Simulation summary

r²SCAN gives HfCu5Zn7 (#44) a plasma frequency of 4.56 eV, a √⟨v_F²⟩ of 5.01 ×10⁵ m/s, a ρ_0λ product of 12.8 ×10⁻¹⁶ Ω m², a ħω_p,min of 4.35 eV, an ω_p,max of 4.95 eV and a resistivity–mean free path product along the best axis of 11.7 ×10⁻¹⁶ Ω m².